Within r2SCAN+D4, Sb2Te3 (Pnma) is found to have an enthalpy of formation of -0.1 eV/atom. Experiment gives Sb2Te3 (rhombohedral, R-3m) a formation enthalpy of -56.5 kJ/mol (298 K).
Fe2O3 (C2/m, No. 12) was studied in r2SCAN+U+rVV10, where its enthalpy of formation equals -1.7 eV/atom. Experimentally, Fe2O3 (haematite, R-3c) has a formation enthalpy of -824.2 kJ/mol (298.15 K).
Within r2SCAN+U, Sr2MnSi2O7 melilite is found to have an enthalpy of formation of -3.1 eV/atom.
PbCu16Cd8Si7Te32 (P-42m, No. 111) was studied in HSEsol, where its enthalpy of formation equals -0.3 eV/atom.
Within r2SCAN, HfOs2Al2 (I4/mmm, No. 139) is found to have an enthalpy of formation of -0.7 eV/atom.
Within HSE06, Mg3Ga4O9 (C2/m, No. 12) is found to have an enthalpy of formation of -2.3 eV/atom.
Within r2SCAN+rVV10, Sr24TcSi7O8 (Pm, No. 6) is found to have an enthalpy of formation of -1.4 eV/atom.
Lu3Y4Pd4 (I4/mmm) was studied in r2SCAN, where its enthalpy of formation equals -0.6 eV/atom.
Within r2SCAN, ordered MgSe0.5S0.5 (Pmmn, No. 59) is found to have an enthalpy of formation of -1.5 eV/atom.
BaNb2O6 (P-3) was studied in HSE06, where its enthalpy of formation equals -3.0 eV/atom.
Within r2SCAN, Ba3NTe (P63/mmc, No. 194) is found to have an enthalpy of formation of -1.1 eV/atom.
Within r2SCAN, RbK3Cu12Se8 (Pm, No. 6) is found to have an enthalpy of formation of -0.5 eV/atom.
Co3Al4 (Ia-3d) was studied in r2SCAN, where its enthalpy of formation equals -0.4 eV/atom.
Within r2SCAN+rVV10, HgNb2S4 (R-3m, No. 166) is found to have an enthalpy of formation of -1.0 eV/atom.
Ti7Ni3Pt6N3 (Pm-3m, No. 221) was studied in PBEsol, where its enthalpy of formation equals -1.1 eV/atom.
Co2GeSb3 (Pm, No. 6) was studied in r2SCAN, where its enthalpy of formation equals 0.0 eV/atom.
Cd2Nb2O7 (Ima2, No. 46) was studied in PBEsol, where its enthalpy of formation equals -2.1 eV/atom.
Co4IrPd4 (C2/m, No. 12) was studied in r2SCAN, where its enthalpy of formation equals 0.1 eV/atom.
Cs2NaTaTe4 (P-1, No. 2) was studied in r2SCAN+rVV10, where its enthalpy of formation equals -0.9 eV/atom.
Within r2SCAN, Na4Ga3Ge3O12(BH4) sodalite is found to have an enthalpy of formation of -1.7 eV/atom.
Ag2S (P212121, No. 19) was studied in r2SCANh, where its enthalpy of formation equals -0.1 eV/atom. Experiment gives Ag2S (α) a formation enthalpy of -32.6 kJ/mol, or -0.113 eV/atom (298.15 K).
Within r2SCAN+rVV10, TlBiO3 (Pca21, No. 29) is found to have an enthalpy of formation of -1.1 eV/atom.
Within r2SCAN, Zn5BeGa2Al10O24 (C2, No. 5) is found to have an enthalpy of formation of -2.8 eV/atom.
Within r2SCAN, Cs18Ti4O17 (P-1, No. 2) is found to have an enthalpy of formation of -2.1 eV/atom.
Within r2SCAN+U, Ba11BiCu6W6O36 (P1) is found to have an enthalpy of formation of -2.4 eV/atom.
Cr3Te4 (P-3m1, No. 164) was studied in r2SCAN+rVV10, where its enthalpy of formation equals -0.4 eV/atom.
B5O3N3 (P-62m, No. 189) was studied in r2SCAN, where its enthalpy of formation equals -1.9 eV/atom.
Within r2SCAN, Ba2Mg2Zn2B3As4N3 (P-1, No. 2) is found to have an enthalpy of formation of -1.1 eV/atom.
Within r2SCAN, BaZrRuGeO (P4/nmm, No. 129) is found to have an enthalpy of formation of -1.5 eV/atom.
Within r2SCAN+rVV10, KLiY2Ge2S6 (P21/m) is found to have an enthalpy of formation of -1.5 eV/atom.
Within r2SCAN, V2O5 (Cc) is found to have an enthalpy of formation of -2.5 eV/atom. In the lab, V2O5 (Pmmn) shows a formation enthalpy of -380 kcal/mol (298 K).
Cu2CdGeSe3S (Cm) was studied in r2SCAN+rVV10, where its enthalpy of formation equals -0.4 eV/atom.